crystal; space group; system; method; remark; result; observed
LiSnBr3; R3c, No. 161; substitutional germanium on the tin site (Ge_Sn), substitution level 1/8; DFT-HSE06; -; "unit-cell edge length a 7.360 Å; lattice parameter c 19.74 Å; average of the 6 shortest interatomic distances from the doping site 3.015 Å; relative change in volume per atom -0.087 %"; -
Hf2NbS3Te3; P3m1; neutral Hf vacancy (next to 6 S), 36-atom cell; r2SCAN+D3(BJ); -; "average nearest-neighbor outward relaxation at the defect site 0.063 Å; largest displacement of a host atom 0.314 Å"; -
wurtzite magnesium telluride; P63mc, No. 186; substitutional iridium on the magnesium site (Ir_Mg), dopant: Ir, 6.25%; LAK; -; "total magnetic moment per cell 3 Bohr magnetons; largest atomic spin magnetic moment 1.751 Bohr magnetons"; -
CaLaAl2Si2; P-3m1, No. 164; substitutional hafnium on the calcium site (Hf_Ca), substitution level 1/4; OFR2; -; substitutional energy 0.79 eV; -
La6RhSb2; P31m, No. 157; substitutional tin on the antimony site (Sn_Sb), substitution level 1/6; DFT-HSE06; -; DOS near E_F (about ±0.4 eV) 0.962 states/eV per atom; -
Ti5Zn2Al; I4/mmm; (100) surface, 7.9 Å film; DFT-HSE06; -; DOS near E_F (about ±0.2 eV) 0.588 states/eV per atom; -
wolframite indium niobate; -; substitutional germanium on the niobium site (Ge_Nb), substitution level 1/4; r2SCAN+D3(BJ)-ATM; -; "theoretical largest eigenvalue gap in the neighborhood of the Fermi level 3.396 eV; theoretical energy separation between the highest filled and lowest empty states 0.024 eV"; -
Ta11Nb(010) slab; Cmmm, No. 65; 20.9 Å thick film; DFT-r2SCAN; -; E_vac − E_F 4.85 eV; -
Pb4GeSe5(100) slab; I4, No. 79; 9.5 Å thick film; DFT (LDA); doubtful: it includes the strain energy of another functional's geometry; surface energy γ 0.38 J m-2; -
Sn4PSe3(100) slab; I4/mmm, No. 139; 14.5 Å thick film; DFT-PBEsol; -; E_vac − E_F 4.41 eV; -
KO3I(010) slab; P21/m, No. 11; 9.6 Å thick film; DFT-HSE06; -; theoretical direct band gap 4.581 eV; bulk KO3I (P1): optical gap 4.02 eV (single crystal, 298 K, optical absorption edge)
Cs2AlH5; P4/mmm, No. 123; -; DFT-PBEsol; -; "Hill-averaged shear modulus G_H 15.74 GPa; VRH Young's modulus 37.36 GPa; second-order elastic constant C11 42.85 GPa; second-order elastic constant C12 -0.45 GPa; second-order elastic constant C13 11.33 GPa; second-order elastic constant C33 53.57 GPa"; -
tribarium tungstate(010) slab; C2/m, No. 12; 12.1 Å thick film; DFT-HSE06; -; electron affinity (EA) 1.71 eV; -
PdNi2(10-10) slab; P-3m1, No. 164; 4.5 Å thick film; vdW-DF2; -; E_vac − E_F 5.31 eV; -
Zr5Fe2Pd; I4/mcm, No. 140; substitutional molybdenum on the iron site (Mo_Fe), substitution level 1/8; DFT-HSE06; -; DOS near E_F (about ±0.4 eV) 0.626 states/eV per atom; -
aluminum antimonide(010) slab; Cm, No. 8; 4.8 Å thick film; WC; doubtful; DOS near E_F (about ±0.2 eV) 0.340 states/eV per atom; -
PdNi5; P-6m2, No. 187; -; DFT-PBEsol; -; K_0 219 GPa; -
Nb3TiC2Ge2(11-20) slab; P3m1, No. 156; 7.9 Å thick film; DFT-HSE06; -; E_vac − E_F 3.93 eV; -
Hf3Te2; I4/mmm, No. 139; substitutional iron on the hafnium site (Fe_Hf) (13-fold site), substitution level 1/15; DFT-r2SCAN; -; "DOS near E_F (about ±0.4 eV) 0.506 states/eV per atom; DOS spin polarization near E_F 3.52 %; total magnetic moment per cell 2.516 Bohr magnetons; largest atomic spin magnetic moment 3.035 Bohr magnetons"; -
Heusler TaCo2Al; -; substitutional silicon on the aluminum site (Si_Al), substitution level 1/8; DFT-HSE06; -; "DOS near E_F (about ±0.4 eV) 0.138 states/eV per atom; DOS spin polarization near E_F 75.15 %; total magnetic moment per cell 17 Bohr magnetons; largest atomic spin magnetic moment 1.413 Bohr magnetons"; -
CrPtNi6; Fmmm, No. 69; -; DFT-HSE06; -; theoretical E_gap 0.00 eV; -
TiTa2Ge3Si3; C2; (001) surface, 6.7 Å film; r2SCAN+rVV10; doubtful: it includes the strain energy of another functional's geometry; surface energy γ 2.47 J m-2; -
ordered HfSe1.2Te0.8; -; substitutional bismuth on the tellurium site (Bi_Te) (site 3 of 4) in a sheet, substitution level 1/8; BEEF-vdW; doubtful; E_vac − E_F 5.27 eV; -
C-type lutetium pyrosilicate; -; substitutional scandium on the lutetium site (Sc_Lu), dopant: Sc, 25%; DFT-HSE06; -; "unit-cell edge length a 6.702 Å; length of lattice vector b 8.773 Å; lattice parameter c 4.715 Å; average of the 6 shortest interatomic distances from the doping site 2.139 Å; relative change in volume per atom -2.399 %"; -